Relaxed structures from a DFT study of an O vacancy near the interface of Al2O3 on In-terminated InAs(001)

They can include metastable forms and reference structures, such as a clean host or a free molecule. Learned potentials proposed many of the starting structures, and made any amorphous part.

A periodic cell (Al62As40H2In48O103, charge +2), relaxed in r2SCAN:
255
Lattice="12.2171 0 0 0 12.2171 0 -0.1269 -0.2775 28.9809" pbc="T T T"
In 3.277 5.509 0.001
In 2.668 0.289 0.261
In 6.24 8.905 0.536
In 8.902 6.219 0.578
In 11.926 9.074 0.59
In 9.335 11.799 0.791
In 6.05 3.285 0.985
As 1.409 4.265 1.467
As 4.43 7.381 1.64
As 1.464 10.676 1.759
As 10.753 1.441 1.898
As 4.411 1.485 1.885
As 10.585 7.46 2.12
As 7.391 10.669 2.054
As 7.647 4.731 2.331
In 2.973 9.022 3.203
In 0.058 5.855 3.27
In 2.85 3.028 3.36
In 5.886 -0.029 3.537
In 9.191 2.935 3.493
In 9.015 9.072 3.486
In 0.019 12.122 3.461
In 5.858 6.166 3.571
As 1.497 7.485 4.798
As 7.554 1.442 4.933
As 4.393 4.483 4.946
As 10.742 4.461 4.935
As 4.419 10.506 4.893
As 10.624 10.599 4.913
As 1.48 1.455 4.965
As 7.497 7.601 5.026
In 5.998 2.968 6.439
In 9.097 5.983 6.387
In 12.145 8.982 6.366
In 2.971 12.079 6.444
In 12.155 2.92 6.518
In 2.935 6.035 6.493
In 5.993 9.115 6.527
In 9.076 12.096 6.458
As 4.52 1.378 7.949
As 7.566 4.472 7.922
As 10.614 7.481 7.929
As 1.428 10.535 7.906
As 10.588 1.404 7.981
As 1.444 4.464 8.009
As 4.523 7.51 7.999
As 7.553 10.608 8.019
In 12.119 12.046 9.443
In 2.985 2.899 9.472
In 9.048 2.939 9.482
In 6.054 5.949 9.509
In 12.07 5.929 9.516
In 9.077 8.995 9.467
In 3.006 9.088 9.452
In 6.033 -0.09 9.558
As 1.492 7.479 10.859
As 1.427 1.362 10.965
As 4.546 4.358 11.001
As 7.589 7.458 11.028
As 10.62 10.522 10.961
As 4.486 10.591 11.044
As 7.561 1.452 11.061
As 10.562 4.385 11.08
In 2.97 5.942 12.379
In 0.026 8.996 12.375
In 12.101 2.794 12.549
In 6.009 8.975 12.506
In 9.112 12.071 12.471
In 2.958 -0.064 12.559
In 9.104 5.97 12.633
In 6.014 2.89 12.665
As 1.453 4.41 13.924
As 4.388 7.46 13.937
As 10.844 7.476 13.915
As 7.511 10.607 13.92
As 1.414 10.558 13.982
As 10.68 1.191 14.159
As 4.472 1.337 14.22
As 7.48 4.493 14.204
In 9.226 9.125 15.166
In 8.81 2.544 15.339
In 3.156 3.226 15.472
In 0.045 5.906 15.508
In 2.933 9.113 15.519
In 5.729 5.918 15.637
H 8.248 7.674 15.674
In 12.009 11.664 15.732
In 5.914 11.806 15.684
O 7.251 1.255 15.968
O 4.756 10.013 16.134
O 11.014 9.881 16.263
O 4.008 4.909 16.513
O 10.92 5.048 16.707
O 1.397 6.628 17.027
O 6.393 7.429 16.963
O 1.239 0.015 17.203
O 3.774 7.617 17.169
Al 5.174 8.661 17.198
O 2.281 2.604 17.277
O 8.29 9.743 17.265
O 9.021 2.607 17.386
O 1.773 9.554 17.477
Al 3.047 6.013 17.569
O 9.786 7.684 17.587
Al 7.981 7.988 17.551
Al 7.296 1.275 17.724
Al 9.851 5.907 17.695
O 11.463 1.631 17.775
O 8.197 5.302 17.793
Al 10.783 9.149 17.844
O 6.065 -0.021 17.914
Al 0.925 1.601 17.933
Al 1.371 8.004 18.15
Al 1.889 11.083 18.361
O 8.676 0.405 18.451
Al 8.297 3.732 18.503
Al 8.668 10.892 18.517
O 6.797 2.755 18.618
O 5.73 9.504 18.596
Al 9.997 1.681 18.697
O 10.428 10.61 18.79
Al 2.897 3.1 18.854
O 12.034 8.424 18.923
Al 5.135 11.126 18.934
O 3.467 11.406 18.881
O 2.626 4.833 18.987
O 5.497 5.097 19.34
O 7.627 7.628 19.326
O 10.076 5.831 19.44
O 2.437 7.301 19.374
O 1.611 2.108 19.61
O 4.283 2.459 19.744
O 9.235 3.015 19.848
Al 5.75 3.47 19.804
O 0.798 11.512 19.838
Al 6.392 6.436 19.851
O 8.026 10.197 19.967
Al 11.206 11.484 20.11
Al 6.584 9.089 20.185
O 10.644 0.912 20.299
O 0.263 6.172 20.365
O 5.305 7.734 20.404
O 11.609 3.377 20.515
Al 11.172 5.023 20.53
Al 1.975 5.697 20.455
Al 11.648 7.8 20.572
Al 3.592 7.853 20.569
Al 9.075 6.604 20.716
O 5.533 10.654 20.735
O 9.893 8.145 20.914
Al 0.925 2.826 21.087
O 7.503 5.97 21.189
O 2.972 9.351 21.23
Al 4.285 1.448 21.269
Al 10.157 2.383 21.339
Al 1.513 -0.046 21.378
Al 8.964 9.698 21.411
O 3.284 -0.009 21.491
O 5.988 0.883 21.457
O 6.366 3.38 21.476
O 10.615 10.526 21.485
O 3.129 6.486 21.597
O 1.74 4.29 21.66
O 10.169 5.576 21.854
O 7.335 8.792 21.934
Al 4.066 10.594 21.876
O 0.251 8.293 21.992
O 0.838 1.409 22.126
Al 6.621 11.572 22.161
O 8.81 1.645 22.293
Al 7.107 1.992 22.419
O 0.824 10.941 22.414
O 8.319 11.076 22.405
O 3.834 2.615 22.455
Al 1.629 9.34 22.46
Al 7.197 5.483 22.832
Al 5.167 3.553 22.88
O 10.958 3.019 22.952
O 5.393 5.267 22.978
Al 4.077 6.447 23.061
Al 11.406 10.801 23.055
O 5.354 10.853 23.133
O 4.783 7.987 23.314
Al 6.482 8.342 23.419
Al 8.982 0.185 23.454
O 10.84 0.235 23.487
O 8.445 4.463 23.454
Al 1.586 4.69 23.45
O 0.203 5.716 23.538
Al 12.05 1.747 23.647
Al 10.498 5.044 23.57
O 2.966 10.474 23.551
O 7.124 0.52 23.68
O 6.369 2.801 23.924
Al -0.005 7.54 23.863
O 1.756 8.316 23.852
O 7.23 6.821 24
O 1.114 3.207 24.24
O 11.421 9.47 24.192
O 3.051 5.603 24.281
O 10.441 6.805 24.285
Al 4.233 11.394 24.345
O 4.416 0.789 24.869
Al 8.32 3.702 25.015
O 6.517 9.176 25.034
O 8.888 11.464 25.04
Al 6.4 1.349 25.142
Al 2.493 9.404 25.061
O 0.491 1.059 25.285
O 10.034 4.238 25.301
Al 7.434 10.584 25.571
Al 7.094 6.445 25.749
O 0.362 7.717 25.735
O 4.158 10.343 25.742
O 8.138 2.098 25.777
Al 1.267 2.605 25.871
Al 3.48 6.39 25.869
Al 11.836 9.407 25.93
Al 10.24 6.962 26.002
O 3.318 8.118 25.962
O 1.281 10.365 25.979
O 7.15 4.675 26.056
O 5.354 6.806 26.15
Al 5.032 8.646 26.092
O 6.374 11.868 26.172
Al 4.024 1.501 26.449
O 5.54 2.336 26.419
O 8.515 7.16 26.48
Al 0.533 11.941 26.452
O 11.239 11.063 26.57
O 2.747 2.545 26.676
Al 9.55 11.338 26.692
Al 10.89 4.15 26.824
O 10.538 8.512 26.841
O 0.217 3.359 27.031
O 11.309 5.852 27.017
O 8.3 10.082 27.012
O 2.335 5.808 27.074
Al 0.701 6.711 27.149
Al 5.057 11.111 27.087
Al 6.218 3.695 27.241
Al 8.655 2.009 27.517
O 3.99 0.133 27.655
O 5.445 9.486 27.675
Al 8.994 8.662 27.773
O 9.089 0.344 27.857
O 10.101 2.94 27.855
O 0.906 0.533 28.003
H 9.03 5.109 28.089
O 7.294 2.77 28.33
O 5.038 4.31 28.421
O 0.872 7.607 28.586
In 11.993 2.25 28.839
O 7.917 7.802 28.928
O 10 9.776 28.966

A periodic cell (Al62As40H2In48O103), relaxed in r2SCAN:
255
Lattice="12.2171 0 0 0 12.2171 0 -0.1269 -0.2775 28.9809" pbc="T T T"
In 3.264 5.435 0.008
In 2.678 0.16 0.333
In 6.126 2.962 0.43
In 8.912 6.118 0.532
In 6.282 8.774 0.524
In 11.915 8.997 0.46
In 9.208 11.842 0.615
As 1.371 4.189 1.442
As 4.422 7.313 1.627
As 4.406 1.5 1.817
As 1.43 10.547 1.758
As 10.724 1.314 1.909
As 7.497 4.521 2.027
As 7.401 10.606 1.995
As 10.607 7.391 2.051
In 0.052 5.789 3.229
In 2.98 8.949 3.194
In 9.125 2.923 3.324
In 2.857 3.001 3.31
In 5.906 6.015 3.435
In 9.046 9.022 3.395
In 0.017 12.034 3.439
In 5.872 12.164 3.417
As 1.483 7.424 4.787
As 4.43 10.484 4.844
As 1.482 1.408 4.921
As 7.547 1.406 4.854
As 4.405 4.442 4.916
As 10.681 4.4 4.86
As 7.502 7.516 4.914
As 10.611 10.535 4.903
In 9.09 5.946 6.334
In 12.144 8.936 6.348
In 6.008 2.919 6.388
In 12.126 2.879 6.439
In 6.009 9.049 6.429
In 2.976 12.046 6.404
In 9.056 12.073 6.398
In 2.947 5.992 6.459
As 4.512 1.358 7.927
As 10.571 1.377 7.946
As 7.555 4.448 7.897
As 10.596 7.445 7.91
As 1.423 10.513 7.887
As 1.419 4.425 7.96
As 4.527 7.495 7.963
As 7.535 10.569 7.963
In 2.968 2.885 9.443
In 9.07 8.988 9.436
In 3.013 9.073 9.427
In 12.112 12.038 9.418
In 9.049 2.929 9.456
In 6.047 5.938 9.486
In 12.068 5.901 9.484
In 6.034 12.106 9.517
As 1.485 7.464 10.837
As 10.602 10.526 10.95
As 1.406 1.365 10.964
As 7.548 1.451 11.041
As 4.52 4.359 10.988
As 7.576 7.464 11.014
As 4.476 10.6 11.029
As 10.557 4.377 11.078
In 2.944 5.934 12.391
In 0.021 8.995 12.35
In 6.012 9.005 12.496
In 9.1 12.088 12.472
In 2.959 -0.043 12.557
In 12.096 2.803 12.573
In 9.101 5.984 12.62
In 6.007 2.908 12.652
As 4.364 7.499 13.905
As 10.837 7.496 13.91
As 7.489 10.648 13.935
As 1.435 4.42 13.983
As 1.405 10.568 13.968
As 10.645 1.219 14.19
As 4.458 1.381 14.226
As 7.458 4.535 14.203
In 9.222 9.162 15.162
In 8.776 2.598 15.383
In 3.185 3.28 15.54
In 0.012 5.943 15.55
In 2.925 9.138 15.524
In 5.711 6.011 15.628
H 8.263 7.713 15.668
In 12.013 11.676 15.724
In 5.899 11.872 15.727
O 7.205 1.331 16.014
O 4.727 10.088 16.123
O 11.011 9.901 16.267
O 4.011 5.003 16.525
O 10.88 5.135 16.773
O 6.38 7.556 16.904
O 1.395 6.695 17.021
O 3.768 7.696 17.15
O 1.179 0.073 17.231
Al 5.154 8.764 17.22
O 8.28 9.833 17.246
O 2.394 2.61 17.36
O 8.937 2.676 17.432
O 1.756 9.624 17.496
Al 3.042 6.088 17.607
O 9.746 7.748 17.62
Al 7.951 8.087 17.563
Al 7.267 1.361 17.783
O 11.471 1.806 17.81
Al 9.803 5.972 17.779
O 6.021 0.076 17.947
O 8.159 5.354 17.872
Al 10.769 9.193 17.859
Al 0.936 1.681 17.952
Al 1.363 8.065 18.154
O 8.672 0.467 18.45
Al 1.858 11.149 18.392
Al 8.674 10.958 18.521
Al 8.223 3.784 18.59
O 5.673 9.626 18.619
Al 9.991 1.761 18.721
O 6.733 2.792 18.75
O 10.437 10.664 18.798
O 12.019 8.45 18.921
O 3.422 11.509 18.927
Al 2.948 3.131 18.978
O 2.625 4.868 18.983
Al 5.096 11.249 19.002
O 2.451 7.346 19.345
O 7.542 7.744 19.284
O 5.519 5.138 19.446
O 10.066 5.91 19.517
O 1.608 2.126 19.622
O 9.232 3.06 19.874
Al 6.405 6.514 19.882
O 8.04 10.234 19.95
O 0.784 11.542 19.88
O 4.242 2.644 20.1
Al 5.802 3.551 20.058
Al 6.573 9.167 20.186
Al 11.192 11.519 20.154
O 10.618 0.945 20.316
O 0.265 6.175 20.362
O 5.289 7.817 20.39
O 11.575 3.388 20.531
Al 1.975 5.696 20.463
Al 11.169 5.036 20.557
Al 11.648 7.815 20.566
Al 3.583 7.907 20.58
O 5.55 10.805 20.769
Al 9.115 6.599 20.894
O 9.902 8.163 20.976
Al 0.876 2.812 21.076
O 7.498 6.07 21.225
O 2.995 9.429 21.234
Al 1.535 -0.038 21.416
Al 10.11 2.402 21.382
Al 8.932 9.744 21.425
O 10.607 10.546 21.521
O 3.294 0.108 21.626
O 6.712 3.59 21.578
O 1.766 4.234 21.618
O 3.122 6.51 21.557
O 5.932 1.096 21.671
Al 4.237 1.662 21.659
O 10.159 5.508 21.906
O 7.36 8.822 21.923
Al 4.087 10.676 21.924
O 0.306 8.299 21.952
O 0.833 1.414 22.133
Al 6.603 11.743 22.245
O 8.281 11.172 22.349
O 8.778 1.68 22.35
Al 1.661 9.348 22.488
O 0.846 10.947 22.454
Al 7.084 2.181 22.613
Al 7.114 5.141 22.699
O 3.848 2.727 22.948
O 10.975 2.998 22.982
Al 4.084 6.403 23.009
O 5.333 5.164 23.053
Al 11.424 10.773 23.093
O 4.843 7.928 23.225
O 5.363 10.941 23.175
Al 8.988 0.204 23.45
Al 1.597 4.591 23.422
O 0.237 5.64 23.447
Al 6.561 8.174 23.371
O 10.859 0.226 23.506
O 8.472 4.331 23.523
Al 10.452 4.918 23.616
O 3.007 10.428 23.593
Al 12.075 1.712 23.676
O 7.166 0.576 23.799
Al 0.057 7.431 23.815
O 1.815 8.235 23.809
O 7.282 6.641 23.915
Al 4.784 3.743 23.983
O 6.368 2.843 24.196
O 3.024 5.497 24.166
O 11.492 9.384 24.171
O 1.099 3.147 24.295
O 10.505 6.698 24.299
Al 4.256 11.345 24.436
O 6.592 9.081 24.967
O 8.948 11.342 24.951
O 4.495 0.714 25.051
Al 8.301 3.628 25.133
Al 2.626 9.215 25.056
O 0.61 0.921 25.261
Al 6.495 1.281 25.345
O 10.038 4.153 25.376
Al 7.496 10.483 25.529
Al 7.258 6.381 25.689
O 0.42 7.578 25.682
Al 3.676 6.051 25.841
O 3.483 7.856 25.832
O 4.232 10.196 25.765
O 8.171 2.013 25.922
Al 1.311 2.478 25.905
Al 11.97 9.272 25.898
Al 10.389 6.871 26.022
O 1.426 10.191 25.992
O 7.179 4.634 26.123
Al 5.148 8.499 26.084
O 5.604 6.774 26.244
O 6.459 11.746 26.229
O 8.662 7.11 26.449
O 11.384 10.904 26.448
Al 0.666 11.792 26.427
Al 4.093 1.376 26.638
Al 5.498 4.049 26.605
Al 9.707 11.179 26.555
O 5.637 2.234 26.75
O 2.774 2.393 26.756
Al 10.895 4.053 26.896
O 10.686 8.414 26.906
O 8.416 9.986 26.937
O 0.175 3.141 27.044
O 2.388 5.687 27.048
O 11.437 5.731 27.023
Al 0.815 6.611 27.116
Al 5.131 10.97 27.122
Al 8.742 1.787 27.616
O 4.048 -0.047 27.747
O 9.557 0.23 27.701
O 5.533 9.356 27.675
Al 9.065 8.572 27.752
O 0.958 0.367 28.004
O 10.053 2.918 27.973
H 9.174 5.111 28.018
O 4.968 4.273 28.306
O 0.961 7.57 28.524
In 11.935 2.045 28.831
O 7.569 1.515 28.854
O 7.958 7.712 28.89
O 9.978 9.72 28.974

A periodic cell (Al62As40H2In48O103, charge +2), relaxed in r2SCAN:
255
Lattice="12.2171 0 0 0 12.2171 0 -0.1269 -0.2775 28.9809" pbc="T T T"
O 7.905 1.609 0.037
In 3.078 5.594 0.046
O 10.125 10.133 -0.003
In 2.599 0.131 0.372
In 6.28 8.892 0.428
In 8.904 6.236 0.471
In 9.209 12.004 0.613
In 6.202 2.526 0.696
In 11.827 9.068 0.698
As 1.326 4.199 1.459
As 4.438 7.383 1.561
As 7.436 4.528 1.839
As 10.776 1.429 1.87
As 1.395 10.576 1.856
As 4.301 1.348 1.985
As 7.411 10.65 1.973
As 10.484 7.397 2.158
In 2.962 8.914 3.204
In 9.07 2.943 3.256
In 12.187 5.771 3.26
In 2.793 2.994 3.361
In 5.866 5.994 3.351
In 8.927 9.051 3.463
In 5.846 12.032 3.525
In 12.164 12.092 3.468
As 7.511 1.403 4.814
As 1.435 7.397 4.767
As 4.384 4.444 4.878
As 10.595 4.362 4.855
As 7.42 7.453 4.907
As 4.368 10.394 4.909
As 10.559 10.541 4.898
As 1.431 1.398 4.964
In 9.011 5.894 6.334
In 12.079 8.906 6.327
In 12.026 2.833 6.45
In 5.953 2.876 6.361
In 2.891 5.952 6.438
In 2.909 11.994 6.423
In 8.988 12.056 6.389
In 5.935 8.942 6.468
As 4.466 1.306 7.902
As 1.351 4.38 7.917
As 7.489 4.379 7.894
As 10.54 7.384 7.873
As 1.364 10.444 7.885
As 7.481 10.503 7.927
As 10.503 1.308 7.961
As 4.452 7.405 7.991
In 2.883 2.818 9.386
In 8.992 8.896 9.391
In 2.931 8.988 9.434
In 12.03 11.936 9.415
In 8.972 2.848 9.456
In 5.974 5.838 9.494
In 12.007 5.839 9.454
In 5.962 12.012 9.481
As 1.412 7.372 10.845
As 1.335 1.292 10.907
As 10.559 10.354 10.921
As 7.48 1.331 11.016
As 4.397 4.283 10.963
As 10.503 4.303 11.042
As 7.515 7.372 10.993
As 4.423 10.5 11.009
In 2.834 5.834 12.414
In 12.156 8.838 12.401
In 9.011 11.883 12.379
In 12.032 2.714 12.526
In 5.916 8.862 12.483
In 2.862 12.072 12.476
In 5.87 2.779 12.554
In 9.068 5.907 12.586
As 7.462 10.435 13.915
As 1.363 10.458 13.929
As 10.593 1.023 14.031
As 1.335 4.314 14.014
As 10.812 7.306 14.007
As 4.281 7.369 13.951
As 7.348 4.433 14.053
As 4.371 1.231 14.15
In 8.602 2.359 14.985
In 9.215 9.02 15.213
In 3.179 3.174 15.445
In 2.865 9.05 15.524
In 5.721 5.881 15.602
In 5.81 11.68 15.602
In 0.004 5.78 15.732
In 11.979 11.578 15.665
O 7.071 1.179 15.792
H 8.359 7.487 15.786
O 4.68 9.923 16.149
O 11.036 9.78 16.279
O 4.016 4.861 16.5
O 6.355 7.408 16.899
O 8.901 2.56 17.018
O 1.203 -0.006 17.145
O 1.452 6.599 17.11
O 8.253 9.624 17.213
O 2.388 2.588 17.3
O 11.183 5.04 17.27
Al 5.14 8.612 17.257
O 11.508 1.744 17.445
O 3.729 7.586 17.391
Al 7.219 1.237 17.542
Al 7.992 7.837 17.531
O 1.735 9.517 17.467
Al 3.088 5.93 17.588
O 8.302 5.365 17.737
O 6.014 -0.034 17.838
Al 0.947 1.626 17.791
O 9.838 7.644 17.764
Al 10.894 9.05 17.879
Al 9.946 5.908 18.03
O 8.685 0.32 18.107
Al 9.976 1.62 18.201
Al 8.241 3.706 18.164
Al 1.507 7.973 18.251
Al 1.877 11.07 18.296
O 6.745 2.759 18.438
Al 8.681 10.81 18.406
O 5.696 9.527 18.612
O 10.435 10.509 18.764
O 3.442 11.407 18.804
Al 2.897 3.131 18.913
Al 5.102 11.149 18.897
O 12.121 8.383 19.031
O 2.629 4.87 19.065
O 5.585 5.161 19.247
O 7.544 7.682 19.289
O 9.281 2.913 19.384
O 1.479 2.167 19.519
O 2.373 7.349 19.652
Al 5.848 3.545 19.765
O 9.929 5.759 19.798
O 0.826 11.495 19.792
O 10.653 0.817 19.907
O 4.291 2.634 19.888
Al 6.407 6.48 19.918
O 8.049 10.24 19.933
Al 11.25 11.404 20.025
Al 6.601 9.095 20.143
O 5.307 7.769 20.483
Al 1.988 5.732 20.588
O 0.202 6.113 20.612
Al 11.772 7.843 20.719
O 5.571 10.777 20.715
Al 9.979 2.166 20.78
Al 11.099 4.991 20.817
Al 3.608 7.868 20.814
O 11.378 3.284 20.889
Al 0.814 2.754 21.017
O 9.988 8.127 21.142
Al 9.11 6.594 21.156
Al 1.613 -0.037 21.293
O 3.368 0.196 21.303
O 6.754 3.611 21.278
O 7.461 6.083 21.323
O 3.103 9.469 21.312
O 6.197 1.115 21.362
Al 4.455 1.628 21.397
Al 8.947 9.779 21.416
O 10.599 10.595 21.491
O 1.677 4.157 21.634
O 3.09 6.482 21.827
O 7.434 8.842 21.933
Al 4.112 10.834 21.893
Al 6.608 11.72 21.933
O 0.865 1.383 22.095
O 8.999 1.763 22.145
O 0.478 8.356 22.096
O 10.137 5.428 22.247
O 0.827 11.013 22.346
O 8.265 11.294 22.325
Al 7.267 2.331 22.387
Al 6.88 5.035 22.645
Al 1.852 9.554 22.627
O 4.231 2.476 22.822
O 5.156 5.002 22.917
Al 11.457 10.823 23.035
O 5.401 11.3 23.133
Al 4.152 6.414 23.265
O 4.93 7.949 23.32
Al 8.954 0.356 23.378
Al 1.267 4.273 23.399
Al 6.651 8.146 23.372
O 3.004 10.848 23.373
O 10.879 0.299 23.479
O 11.964 3.314 23.646
O 7.706 3.743 23.559
Al -0.036 1.528 23.677
O 0.5 5.799 23.678
O 7.229 1.113 23.766
Al 10.935 5.252 23.839
O 7.316 6.528 23.893
Al 0.295 7.683 23.877
O 2.056 8.431 23.944
Al 4.216 3.753 23.997
O 11.657 9.522 24.198
O 10.779 6.997 24.345
Al 4.208 11.514 24.412
O 2.341 3.426 24.48
O 3.657 5.553 24.72
O 6.7 9.191 24.869
O 8.897 11.566 24.88
O 0.846 1.118 25.203
O 5.41 3.129 25.207
Al 8.261 3.736 25.208
O 9.944 4.402 25.203
Al 6.343 1.391 25.305
O 4.484 0.775 25.355
Al 7.517 10.601 25.491
Al 2.377 8.999 25.584
Al 7.272 6.483 25.695
O 4.247 10.262 25.653
Al 1.563 2.703 25.918
O 0.751 7.964 25.868
Al 10.335 7.093 26.011
Al 5.203 8.662 25.999
Al 11.972 9.526 25.961
O 7.923 2.208 26.082
O 7.252 4.777 26.245
O 5.688 6.982 26.156
O 1.458 10.405 26.174
O 6.493 11.885 26.162
O 11.394 11.19 26.256
Al 0.714 -0.2 26.441
Al 3.842 6.218 26.353
O 8.657 7.308 26.353
O 3.538 7.993 26.361
Al 9.719 11.42 26.456
O 0.157 3.285 26.801
Al 5.712 3.952 26.751
Al 10.884 4.209 26.763
O 11.428 5.902 26.828
O 10.725 8.593 26.864
O 8.51 10.174 26.869
Al 4.111 1.482 26.98
Al 5.119 11.087 27.019
O 2.725 2.408 27.121
O 2.206 5.817 27.137
Al 0.749 6.776 27.225
O 4.587 5.03 27.52
O 9.69 0.422 27.634
O 5.531 2.38 27.602
O 5.684 9.528 27.56
Al 8.742 1.881 27.665
O 10.025 3.092 27.829
Al 9.102 8.788 27.767
O 4.051 -0.072 27.878
H 9.321 5.34 27.947
O 0.9 0.482 28.052
In 11.959 2.208 28.745
O 0.776 7.548 28.736
O 7.984 7.84 28.809
